Relaxed structures from a DFT study of the reaction IrCl(CO)3* → Ir(CO)3* + Cl* on Ir(111) precovered with 5.8 CO per nm²

They can include metastable forms and reference structures, such as a clean host or a free molecule. Learned potentials proposed many of the starting structures, and made any amorphous part.

A slab (C6Ir96O6), relaxed in rev-vdW-DF2 with the first 64 atoms held:
108
Lattice="10.9144 0 0 -5.4572 9.4522 0 0 0 30" pbc="T T F"
Ir 1.364 0.788 6
Ir 4.093 0.788 6
Ir 6.822 0.788 6
Ir 9.55 0.788 6
Ir 0 3.151 6
Ir 2.729 3.151 6
Ir 5.457 3.151 6
Ir 8.186 3.151 6
Ir -1.364 5.514 6
Ir 1.364 5.514 6
Ir 4.093 5.514 6
Ir 6.822 5.514 6
Ir -2.729 7.877 6
Ir 0 7.877 6
Ir 2.729 7.877 6
Ir 5.457 7.877 6
Ir 0 0 8.228
Ir 2.729 0 8.228
Ir 5.457 0 8.228
Ir 8.186 0 8.228
Ir -1.364 2.363 8.228
Ir 1.364 2.363 8.228
Ir 4.093 2.363 8.228
Ir 6.822 2.363 8.228
Ir -2.729 4.726 8.228
Ir 0 4.726 8.228
Ir 2.729 4.726 8.228
Ir 5.457 4.726 8.228
Ir -4.093 7.089 8.228
Ir -1.364 7.089 8.228
Ir 1.364 7.089 8.228
Ir 4.093 7.089 8.228
Ir 0 1.575 10.456
Ir 2.729 1.575 10.456
Ir 5.457 1.575 10.456
Ir 8.186 1.575 10.456
Ir -1.364 3.938 10.456
Ir 1.364 3.938 10.456
Ir 4.093 3.938 10.456
Ir 6.822 3.938 10.456
Ir -2.729 6.301 10.456
Ir 0 6.301 10.456
Ir 2.729 6.301 10.456
Ir 5.457 6.301 10.456
Ir -4.093 8.665 10.456
Ir -1.364 8.665 10.456
Ir 1.364 8.665 10.456
Ir 4.093 8.665 10.456
Ir 1.364 0.788 12.684
Ir 4.093 0.788 12.684
Ir 6.822 0.788 12.684
Ir 9.55 0.788 12.684
Ir 0 3.151 12.684
Ir 2.729 3.151 12.684
Ir 5.457 3.151 12.684
Ir 8.186 3.151 12.684
Ir -1.364 5.514 12.684
Ir 1.364 5.514 12.684
Ir 4.093 5.514 12.684
Ir 6.822 5.514 12.684
Ir -2.729 7.877 12.684
Ir 0 7.877 12.684
Ir 2.729 7.877 12.684
Ir 5.457 7.877 12.684
Ir 8.166 0.005 14.907
Ir 1.371 2.358 14.882
Ir 4.12 2.352 14.897
Ir 6.821 2.362 14.929
Ir 9.535 2.38 14.905
Ir -0.01 4.729 14.891
Ir 2.743 4.729 14.892
Ir 5.477 4.726 14.92
Ir 8.188 4.716 14.918
Ir -1.36 7.089 14.9
Ir 1.363 7.105 14.897
Ir 4.1 7.084 14.89
Ir 6.821 7.064 14.9
Ir -2.704 9.442 14.897
Ir 5.456 9.448 14.884
Ir 0.003 9.445 14.96
Ir 1.399 3.926 17.049
Ir -2.72 6.299 17.05
Ir -4.104 8.68 17.041
Ir 4.122 8.692 17.045
Ir 0.025 1.554 17.056
Ir 2.697 1.588 17.06
Ir 8.225 1.559 17.064
Ir 4.062 3.943 17.053
Ir 0.026 6.279 17.051
Ir 2.722 6.266 17.051
Ir 5.434 1.587 17.259
Ir -1.301 3.925 17.299
Ir 6.839 3.946 17.278
Ir 5.44 6.338 17.308
Ir -1.404 8.625 17.293
Ir 1.42 8.629 17.295
C 5.262 1.609 19.102
C -1.007 3.938 19.123
C 6.914 4.03 19.12
C 5.273 6.564 19.134
C -1.618 8.374 19.113
C 1.623 8.499 19.128
O -1.754 8.198 20.247
O 5.143 1.609 20.251
O -0.797 3.946 20.26
O 6.968 4.098 20.273
O 5.155 6.722 20.272
O 1.751 8.415 20.273
